Calculated properties

Formula  Space group  System  Method  Result
K2NiF4-type Ca2O4Si  -  +1% (100) biaxial strain  HSE06  computed lowest direct band-gap energy E_dir 6.922 eV; strain-induced change in total energy 1.906 meV atom⁻¹; avg. in-plane stress (+ = tension) 3.185 GPa
Sc-Zn-Ga compound Sc2ZnGa  P4/mmm, no. 123  -  PET-OMAD-S (machine-learned potential)  elastic modulus C44 74.52 GPa; ν_VRH 0.262; aggregate compressional wave velocity VP 5.196 km s⁻¹; transverse acoustic velocity vT in polycrystalline form 2.952 km s⁻¹; Debye temperature derived from elastic moduli 372.8 K